{"formula": "Ge2Si5C5", "sg": "No. 156", "xc": "LDA", "mean density of states in a window of roughly ±0.4 eV centred on EF [states/eV per atom]": 0.107}